Q: What does RPBE//r2SCAN+rVV10 give for the removal of one surface atom as WF4(g) on initially bare W(110), after adsorbing 7.1 F per nm² (0.85 nm² cell) (remark: not checked against measurements; an upper bound)?
A: The removal energy at the easiest site found, with any ligands taken from the surface is 5.28 eV.

Task: estimate the r2SCAN ΔSCF on r2SCAN+rVV10 geometries result for a Cl atom (bonded to 3 Cu of the surface; one of 3 alike) of reacted SbCl3 (split into Sb (on Cu) and 3 × Cl (on Cu)) on bare Cu(111) (coverage 1.14 per nm²) (remark: its lab check passed, but had no case like this; other products may be lower).
Answer: Cl 2p3/2 BE (vs. EF, one-point calibration to experiment) 198.31 eV

Task: estimate the unimolecular rate theory on ωB97M(2)//PBE0-D3(BJ) result for gaseous CH3CHCCCH2 (10 Pa in 100 Pa N2) (remark: the same calculation in ωB97M-V missed its lab check on main-group rates; faster routes may be missing).
Answer: log10 of the upper-bound overall first-order rate of one-step unimolecular decomposition in s⁻¹ at 100 °C -28.8, log10 of the upper-bound overall first-order rate of one-step unimolecular decomposition in s⁻¹ at 200 °C -19.1, log10 of the upper-bound overall first-order rate of one-step unimolecular decomposition in s⁻¹ at 300 °C -12.8, log10 of the upper-bound overall first-order rate of one-step unimolecular decomposition in s⁻¹ at 400 °C -8.2 and T at which k_uni,max = 0.01 s⁻¹ (upper bound, all one-step unimolecular decomposition channels) 610 °C

Task: estimate the DFT (PBEsol) result for cubic gallium arsenide [F-43m] (constant hydrostatic P = 8 GPa, tension ∥ [100], other σij relaxed, σ and ε referenced to the state under P alone) (remark: not checked against measurements; in r2SCAN an instability sets in before the peak).
Answer: ideal tensile strength (first maximum of the true stress) 21.4 GPa and engineering tensile strain at peak stress 25 %

Task: estimate the r2SCAN-D4//ωB97X-D3(BJ) result for gaseous Ir(NMe2)2⁺ (triplet, cation of: bis(dimethylamido)iridium) (remark: the singlet is spin-contaminated, so the true gap is probably about twice this; a ground state's spin is unsure).
Answer: singlet–triplet splitting ΔEST (singlet minus triplet, no ZPE) 0.09 eV

Q: What does a collision-limit estimate on PBE0-D3(BJ) with Lindemann falloff give for the gas-phase reaction AlH2F → AlHF + H (remark: not checked against measurements)?
A: The log k upper limit (base 10, k in s⁻¹) at 300 °C and 100 Pa N2 is -18.2.

Task: estimate the HSE06 on r2SCAN geometries result for an In atom (bonded to 5 O; 3.72 Å from the defect) at an O vacancy (charge +2; the missing O was bonded to 1 In, 1 Ga and 2 Zn; nearest metals Zn at 2.3 Å, Zn at 2.3 Å, Ga at 2.9 Å, Ga at 3.2 Å and In at 3.7 Å) in amorphous In-Ga-Zn-O (In:Ga:Zn = 4:2:3) (remark: such values missed their lab check, which had only other elements; a learned potential made the glass; includes a lasting rearrangement of the glass).
Answer: ¹¹⁵In quadrupolar coupling constant C_Q 351 MHz

Q: What does rev-vdW-DF2 give for cyclopentadienyl dissociation to cyclo[CCHCHCHCH] + H on HfN(100) (Hf/N-terminated, all species adsorbed) (remark: this method missed its lab check; the program warned about an electronic state)?
A: The activation barrier relative to the adsorbed reactant is 1.60 eV.

Q: What does r2SCAN+rVV10 give for an N atom (bonded to 2 C and Zr, and to Rh of the surface; one of 3 alike) of intact adsorbed ZrCp(NMe2)3 on clean (111) surface of rhodium (adsorbed at a surface density of 1.01 × 10¹⁴ per cm²)?
A: The internuclear distance of the nitrogen-carbon bond is 1.46 angstrom, the internuclear distance of the nitrogen-zirconium bond is 2.20 angstrom, the r(N_ads–Rh_surf) is 2.14 angstrom and the z − z(top heavy atom of the adsorbate-free surface) is 2.3 angstrom.

Task: estimate the DFT (r2SCAN) result for an In atom (bonded to 5 O; 3.86 Å from the defect) at interstitial H (charge +1; as a hydroxyl; nearest metals Zn at 2.4 Å, Zn at 2.5 Å, In at 2.6 Å, In at 2.8 Å and Ga at 3.3 Å) in amorphous InGaZnO4 generated with a cooling rate of 3 K/ps (remark: not checked against measurements; a learned potential made the glass; without the cell's charged background, about 0.2 eV higher per unit of positive charge; with the core hole its sign may differ).
Answer: In 1s binding energy shift in the initial-state approximation, relative to the In mean in the pristine film 0.18 eV and change in the atom's initial-state In 1s binding energy on introducing the defect 0.18 eV

Q: What does r2SCAN+rVV10 give for the reaction Si2H6(g) → SiH3* + SiH3* (dissociative adsorption; SiH3 goes to the Ge atom and SiH3 to the Si atom) at two bonded surface atoms (bare Si and bare Ge) on Si(110) surface with its remaining dangling bonds terminated by H (lateral cell area of 1.25 nm²) (remark: not checked against measurements)?
A: The binding energy before reaction (negative if bound) is -0.47 eV and the reaction energy relative to the separated reactants is -2.27 eV.

Q: What does r2SCAN with HSE06 band edges give for Si_Zr in monoclinic zirconium dioxide (remark: the host's gap may be too narrow)?
A: The (2-/-) defect level above the top of the valence band is 4.88 eV and the (2-/-) defect level below the bottom of the conduction band is 0.33 eV.

Task: estimate the DFT (LDA) result for the tetragonal P42/nmc phase of Hf0.5Zr0.5O2 with La (12.5% of cation sites) and Ti (6.25% of cation sites), charge-balanced by vacancies on 3.12% of the O sublattice (cell and ions relaxed to zero stress, single Hf13Zr13La4Ti2O62 SQS cell) (remark: the same calculation in r2SCAN+rVV10 missed its lab check; the tetragonal cell is distorted, and is tetragonal only on average).
Answer: total energy relative to the ferroelectric orthorhombic phase (Pca21) -40.4 meV per formula unit

Task: estimate the ωB97M-V without VV10//ωB97X-D3(BJ) result for gaseous MoO2F (name: fluorodioxomolybdenum).
Answer: dipole moment 1.97 D

Task: estimate the HSE06 on r2SCAN+rVV10 geometries result for a free-standing (0001) film of 8 cation layers cut from layered hexagonal (P63/mmc) AlN (bare slab, Miller indices for a 3.3 × 3.3 × 4.1 Å cell) (remark: not checked against measurements; the k-mesh can miss a band edge).
Answer: electron affinity (EA) based on the bulk conduction band edge, averaged over the top and bottom surfaces 0.67 eV

Q: What does B2GP-PLYP-D3(BJ)//ωB97X-D3(BJ) give for the gas-phase dissociative electron attachment e⁻ + SiF3(StBu) → SiF2(StBu)⁻ + F (remark: not checked against measurements)?
A: The thermochemical threshold Eth(0 K) is 4.67 eV.

Q: What does DFT (r2SCAN) give for an O atom (bonded to 1 In and 3 Zn; 2.66 Å from the defect) at interstitial H (charge +1; as a hydroxyl; nearest metals Zn at 2.3 Å, In at 2.6 Å, In at 2.7 Å, In at 2.7 Å and Zn at 3.0 Å) in amorphous In-Ga-Zn-O (In:Ga:Zn = 5:1:3) (remark: not checked against measurements; a learned potential made the glass; without the cell's charged background, about 0.2 eV higher per unit of positive charge; with the core hole its sign may differ)?
A: The O 1s binding energy shift in the initial-state approximation, relative to the O mean in the pristine film is 0.17 eV and the change in the atom's initial-state O 1s binding energy on introducing the defect is 0.06 eV.

Task: estimate the ωB97M-V/SMD//B3LYP-D4 result for the fourth intermediate in the aqueous cleavage of the Si-H bond of Si(SiH3)(NH2)(OH)-H (a cluster model of silicon with nitrogen) by F⁻ (3 further explicit waters, etchant at 1 mol/L, associative path; at this point: with the bond broken and a new group on the center).
Answer: charge of the central Si in Knizia's intrinsic atomic orbital scheme 1.54 e, partial charge on the leaving hydrogen from intrinsic atomic orbital analysis -0.56 e and Wiberg bond index (WBI) for the new Si-F bond 0.47

Q: What does DFT (r2SCAN) give for lithium- and scandium-codoped wurtzite ZnO, with 4.17% and 4.17% of cation sites occupied, respectively (cell and ions relaxed to zero stress, single Zn44Li2Sc2O48 SQS cell) (remark: not checked against measurements)?
A: The vL along c at constant D is 6.33 km/s.

Task: estimate the RPBE + transition-state theory with r2SCAN vibrations result for orthorhombic zirconium monosilicide [Cmcm] (Zr-rich by 0.2 at.%) (remark: the same calculation in r2SCAN missed its lab check on diffusion in compounds; a lower path may exist).
Answer: local Arrhenius slope −kB ∂ln D/∂(1/T) at 300 °C for net-transport, non-tracer D of whole formula units along c 2.39 eV, common logarithm of the c-axis net-transport diffusivity (not the tracer value) of whole formula units in cm²/s at 100 °C -35.9, common logarithm of the c-axis net-transport diffusivity (not the tracer value) of whole formula units in cm²/s at 300 °C -24.6 and common logarithm of the c-axis net-transport diffusivity (not the tracer value) of whole formula units in cm²/s at 400 °C -21.5

Task: estimate the HSE06-D3(BJ)//r2SCAN+rVV10 result for MoO2Cl2 adsorbed on a full inhibitor layer of (dimethylamino)trimethylsilane (bound by SiMe3(NMe2) + H* → SiC3H9* + C2H7N; 3.9 per nm²) on a-Ta2O5 slab with 4.7 surface OH per nm² (slab cell with a surface area of 1.27 nm²) (remark: not checked against measurements; one patch of a glass that a learned potential made; the slab has a lower form).
Answer: adsorption energy of the intact molecule, negative when bound -0.55 eV

Q: What does r2SCAN-D4//ωB97X-D3(BJ) give for the PH2 + O⁺ + 2e⁻ channel in the electron ionization of gas-phase P(O)H2 (remark: not checked against measurements)?
A: The thermochemical threshold Eth(0 K) is 18.45 eV.

Task: estimate the optB88-vdW//r2SCAN+rVV10 result for the reaction [C5H7O2]* + Hf(NEtMe)4 → NEtMe* + [C5H7O2]Hf(NEtMe)3 (Hf(NEtMe)4 = tetrakis(ethylmethylamido)hafnium) at a full inhibitor layer of acetylacetone (enol) (bound by Hacac + NH2* → C5H7O2* + NH3; 3.4 per nm²) on non-crystalline Si3N4 with 4.3 surface NH2 and 4.3 surface NH per square nanometer (slab cell with a surface area of 1.16 nm²) (remark: not checked against measurements; from a constrained structure, not a true saddle; its edge-sharing tetrahedra may be unusually reactive; one patch of a glass that a learned potential made; other bonds change too; the slab has a lower form).
Answer: transition-state energy relative to the separated reactants 4.68 eV and reaction barrier from the adsorbed state 5.80 eV

Q: What does r2SCAN+rVV10 give for isopropoxodimethylaluminium adsorbed on amorphous HfO2 with 6.7 OH per nm² (1.19 nm² cell) (remark: includes a rearrangement of the surface; one patch of a glass that a learned potential made)?
A: The shortest distance from the molecule's Al to the surface's O is 1.85 angstrom, the shortest distance from the molecule's O to the surface's Hf is 2.20 angstrom, the adsorption-induced elongation of the molecule's longest-stretched Al-O bond is 7 % and the Q_Bader(adsorbate) is 0.08 e.

Q: What does r2SCAN+rVV10//rev-vdW-DF2 give for Ru(0001) with adsorbed CFCO (remark: the same calculation in rev-vdW-DF2 missed its lab check)?
A: The formation energy with H2O(g), CH4(g), HF(g) and H2(g) as reference species is 3.33 eV.

Task: estimate the RPBE//rev-vdW-DF2 result for the reaction Ni(dmap)2* → Ni(CH3N(CH2)CH2CH(CH3)O)(dmap)* + H* on Ni(111) (dmap: 1-dimethylamino-2-propoxide) (remark: the reactant is unbound in this method, so this means little).
Answer: activation barrier relative to the adsorbed reactant 1.14 eV

Q: What does hybrid DFT (HSE06) give for Ta on Al's site in YAl3N4 [Cm] (an ordered alloy, on the 2a site with 4 N neighbours at a mean 1.95 Å)?
A: The zero-phonon line (ZPL) for hole capture at q = +1 is 2.90 eV, the dFC (hole capture, initial charge state +1) is 0.88 eV, the average vibrational quantum for hole capture by a center of charge +1 is 71 meV, the Huang–Rhys factor S (lower bound, hole capture, q = +1) is 12.4, the classical activation energy for non-radiative capture of a hole by the defect with charge +1 is 1.17 eV and the Eem (radiative h⁺ capture, initial charge +1) is 2.03 eV.

Task: estimate the r2SCAN+rVV10 result for the reaction Mg(C5H5)2(g) → MgC5H5* + C5H5* (dissociative adsorption; MgC5H5 goes to the Ga atom and C5H5 to the N atom) at two top atoms that surface each other across a trough (bare Ga and bare N) on clean GaN(11-20) (1.14 nm² cell) (remark: crowded by its periodic images; the saddle covers only a later part of the step).
Answer: d(Mg–Ga) at the TS (bond formed) 2.93 angstrom, d(C–N) at the TS (bond formed) 1.91 angstrom, TS bond length r(Mg–C), shortest of 5 bonds broken in the reaction 2.31 angstrom, TS bond length r(Mg–C), longest of 5 bonds broken in the reaction 4.45 angstrom and lower bound on the imaginary frequency of the transition state 325 cm-1

Task: estimate the DD-PBE0 on r2SCAN geometries result for an interstitial Li atom in sp²-bonded a-BN (charge: +1, configurational average over supercells) (remark: not checked against measurements; the glass is a bond-switching model).
Answer: Em for migration 10 Å away from the lowest-energy site 1.49 eV

Task: estimate the DFT (LDA) result for a superlattice of alternating rutile TiO2 and SiO2 layers in the (001) orientation (3 and 1 cation planes in turn, stress-free, space group Amm2, the ideal rutile cell's axes a ≤ b, single domain at 0 K and fixed strain) (remark: the same calculation in r2SCAN+rVV10 missed its lab check; the cell is polar, so this may be a frozen ferroelectric's response; undoped rutile TiO2 comes out much too soft).
Answer: finite-field dielectric constant along the stacking direction between ±1 MV/cm 83.2, polarization change ΔP⊥ under 1 MV/cm applied normal to the layers 7.27 μC/cm2 and energy storage density at 1 MV/cm perpendicular to the layers 3.58 J/cm³

Task: estimate the ωB97M-V/C-PCM//B3LYP-D4 result for the aqueous cleavage of the Si-O bond of Si(CH3)3-OSi(OH)3 (a cluster model of a silylated oxide or low-k film) by HF with acetic acid (3 further explicit waters, etchant at 1 mol/L, its parts already together, associative path) (remark: this method missed its lab check; the change with temperature is unreliable).
Answer: log10 of the per-bond transition state theory rate in s⁻¹ at 80 °C with 1 M preformed etchant complex -5.5

Q: What does PBE0-D3(BJ)//ωB97X-D3(BJ) give for gaseous SiF4(thf) (name: tetrafluoro(tetrahydrofuran)silicon) (remark: not checked against measurements)?
A: The ionisation energy (vertical) is 10.72 eV and the adiabatic IE to a weakly bound cationic complex of fragments is 9.10 eV.